First-principles data

We ran PBE on Pt2Ba2Ge (Fdd2) and found that its crystallographic density D_x is 9.23 g/cc, its E_coh is 4.49 eV/atom and its D(E_F) is 0.30 per eV per atom. We ran r2SCAN on AlGaFe (I4mm) and found that its maximum local moment m_max is 1.36 μ_B, its net magnetization is 0.00 T, its magnitude of the spin polarisation P at the Fermi energy is 0.0 % and its min(E_non-FM) − E_FM is -140 meV per magnetic atom. We ran r2SCAN on CrSrNaH6 (F-43m) and found that its current spin polarization along the optimal direction is 0.0 %, its largest altermagnetic splitting between spin-up and spin-down bands is 0.00 eV and its avg. altermagnetic splitting ΔE_avg is 0.000 eV. When TaNSe (P213) is calculated with r2SCAN, the total magnetic moment per atom is 0.00 μB per atom. We ran r2SCAN on PdCuSr2O4 (P21/m) and found that its total magnetic moment per atom is 0.00 μB per atom. When Lu2Li2Rb2O5 (P3m1) is calculated with r²SCANh, the V/N is 14.3 Å³/atom. We ran r²SCAN+rVV10 on Fr2IBr5 (Cm) and found that its total magnetic moment per atom is 0.00 μB per atom. We ran r²SCAN+U on LiCoF4 (I41md) and found that its E_form is -2.50 eV/atom. We ran r2SCAN on LuSbTe (P4/nmm) (treated as non-magnetic) and found that its V/N is 27.1 Å³/atom. When KF (F-43m) is calculated with PBE, the total magnetic moment per atom is 0.00 μB per atom. We ran HSE06 on TiSiO4 (I-4) and found that its calculated minimum direct energy gap is 6.12 eV. We ran r²SCAN+U+rVV10 on WMnRbBr6 (Pmma) and found that its E_form is -1.09 eV/atom.